Computed values

Calculations on hexagonal ordered LaI1.5Br1.5 (P-6) with r2SCAN+rVV10 yield a mass density of 5.38 g/cc, an energy above the lowest-energy combination of other phases of 10 meV atom⁻¹ and a cohesion energy of 4.18 eV atom⁻¹.
With r2SCAN, we obtain for orthorhombic LuMgHfN3 (Imm2) a bulk elastic modulus of 193 GPa.
Calculations on tetragonal LaZrSn (I4/mmm) with r2SCAN+rVV10 yield an enthalpy of formation of -0.69 eV atom⁻¹.
Calculations on cubic La3SnB (Pm-3m) with r2SCAN+rVV10 yield an enthalpy of formation of -0.45 eV atom⁻¹.
With r2SCAN, we obtain for CuBS2 (I-42d) a net magnetization of 0.00 μB/atom.
With r2SCAN, we obtain for Ba4Cu2O7 (C2/m) an atomic volume of 16.0 Å³/atom.
Calculations on the SV⁰ defect in cubic SiC with one Ge atom in a back position and isotopic abundances of 0.52% for ¹³C and 1.2% for ²⁹Si with our DFT code (PBE, 216 sites) and PyCCE yield a mean number of nuclear memory spins per centre of 0.193, a free-induction decay time T2* of 3.54 µs and a Hahn-echo coherence time T2 of 3.51 ms.
With r2SCAN, we obtain for the neutral N vacancy (V_{N}) in tetragonal Sr3Be4N4Te (I4/mcm) (under nitrogen-rich conditions) a defect formation energy of 5.00 eV.
Calculations on Ge-containing Si(001) in equilibrium with a reservoir of As at Δμ = −0.06 eV with r2SCAN yield a surface energy (E_surf) of 0.476 J/m2, a Δμ at which the surface clears of -0.960 eV, an average surface stress σs of 1.91 N/m, a separation from the nearest phase boundary of 0.90 eV and a segregation energy E_seg of -0.00998 eV.
Calculations on Si replacing P (Si_{P}) in monoclinic SbO(PO4) (C2/c) with r2SCAN, against HSE06's band edges yield a depth of the deepest CTL from the closest band edge of 1.82 eV, a donor energy level below the bottom of the conduction band of 4.83 eV and a dopant acceptor ionisation energy (Ea − Ev) of 1.82 eV.
Calculations on cubic antiperovskite Ba3SbN (Pm-3m) with PBE yield a net magnetization of 0.00 μB/atom.
Calculations on the (20-21) surface of LaTa3B2 (P6/mmm) with r2SCAN+rVV10 yield an E_surf of 2.43 J/m2.
With r2SCAN+rVV10, against HSE06's band edges, we obtain for interstitial H (H_{i}) in orthorhombic Ba2SmInTe5 (Cmc21) (remark: 4f levels left out) a depth of the deepest CTL from the closest band edge of 0.45 eV, a donor energy level below the bottom of the conduction band of 0.45 eV and an acceptor level above the VBM of 0.91 eV.
Calculations on the (10-12) facet of hexagonal sodium fluoride (NaF) (P63/mmc) with r2SCAN yield an E_surf of 0.81 J/m2.
Calculations on the −2.4%-strained heterostructure on GaN with the barrier sequence (AlN)_13(GaN)_1, a top contact of TiC and In incorporated in channel plane 2 with our DFT code (PBE) (remark: planes in order from the GaN) yield a sheet carrier concentration of 17.0 10¹²/cm², an average ΦB of 2.47 eV, a smallest out-of-plane buckling of a nitride atomic layer of 0.61 Å, an electron gas depth of 3.81 Å and an energy splitting between quantized subbands of 1.04 eV.
With our DFT code (PBE), we obtain for a 12-monolayer aluminum nitride film sandwiched between NbN and −0.3%-strained GaN with indium in channel plane 3 (remark: planes in order from the GaN) a sheet carrier concentration of 32.0 10¹²/cm², an average ΦB of 1.62 eV, a smallest out-of-plane buckling of a nitride atomic layer of 0.58 Å, an electron gas depth of 5.77 Å and an energy splitting between quantized subbands of 1.01 eV.
Calculations on the (110) surface of FeO2 (P42/mnm) with the study of adsorption in HSE06+D4 (starting from r2SCAN's structures) yield an energy of adsorption of H2O from the D4-corrected HSE06 hybrid functional of -0.93 eV.
Calculations on GaP doped with magnesium to a concentration of 1×10¹⁵ cm⁻³ at a strain of +0.39% with VASP (r2SCAN) (remark: the next with an even envelope) yield a spacing to the next energy level of 22.4 meV.
With r2SCAN, we obtain for the tetragonal Mg10Pd9Au2 (1 1 0) surface (I4mm) an E_surf of 1.15 J/m2.
With HSE06, we obtain for CsTl2I3 (Immm) a calculated band gap of 2.78 eV.
Calculations on antiperovskite Mn3RhN (Pm-3m) with r2SCAN yield a largest atom-resolved magnetic moment of 3.17 Bohr magnetons, a μ_0M_s of 0.00 T, an absolute DOS spin polarization at EF of 0.0 % and a magnetic energy difference ΔE = E_other − EFM (lowest-energy other order) of -193 meV per magnetic atom.
With r2SCAN+rVV10, we obtain for Ca4Bi2Se (Cc) an enthalpy of formation of -1.38 eV atom⁻¹.
Calculations on orthorhombic BaTaAsO5 (Pnma) with r2SCAN yield an atomic volume of 15.7 Å³/atom.
With VASP (PBE, half hole), we obtain for the HO–Si–Si–H dimer with O inserted into the dimer bond an O 1s CLS of 0.32 eV, a shift in 2p binding energy of the Si atom on the left of 1.76 eV and a right-atom Si 2p BE shift of 1.18 eV.
With VASP (PBEsol with hybrid band edges), we obtain for Nb-doped WS2 (10^20.6 cm⁻³) grown at 1100 °C with an anion share of 1 (remark: in holes, at the solubility limit) a log10 of the doping limit in cm⁻³ of 20.42.
Calculations on the (100) surface of Sr3BiN (Pm-3m) with r2SCAN+rVV10 (remark: may be polar) yield an E_surf of 0.92 J/m2.
Calculations on the hexagonal LaIrSn (10-10) surface (P-62m) with PBE yield an E_surf of 1.04 J/m2.
Calculations on silicon with gallium and antimony concentrations of 10^20 and 10^16 cm⁻³ respectively, grown at 1200 °C under a hydrogen partial pressure of 10^−1 bar and post-annealed at 300 °C with HSE (25% exact exchange in Si, 33% in Ge) defect energies with mass action yield a log₁₀ of the valence-band hole concentration in cm⁻³ of 20.00, a solid solubility as log10(atoms/cm³) of 20.06 and a solute supersaturation Δμ of -0.0361 eV.
Calculations on the tetragonal Pt5CdAs (0 0 1) surface (P4/mmm) with learned potential, on a structure that it relaxed and DFT didn't yield an adsorption energy of atomic hydrogen with the structure optimized and evaluated by a machine-learning potential of -0.50 eV, an E_ads(CO) from MLIP relaxation of -1.41 eV and a MLP-predicted Ead of H minus that of CO on the MLP-relaxed structure of 0.91 eV.
Calculations on three-coordinated O vacancy next to the Ti dopant in HfO2 (Δμ(O) = −4.5 eV) with our DFT code (r2SCAN, Freysoldt) (remark: Fermi level 2 eV below the conduction edge) yield a formation energy of 1.51 eV.
Calculations on scheelite-type hafnium silicate with r2SCAN+rVV10 yield a mass density of 7.76 g/cc, an energy above the lowest-energy combination of other phases of 56 meV atom⁻¹ and a cohesion energy of 7.27 eV atom⁻¹. As measured, it has a density of 7.76 g/cm³ (scheelite type).
With learned potential, on a structure that it relaxed and DFT didn't, we obtain for the tetragonal ZrCuGe2 (1 1 2) surface (P4/nmm) an adsorption energy of atomic hydrogen with the structure optimized and evaluated by a machine-learning potential of -0.59 eV.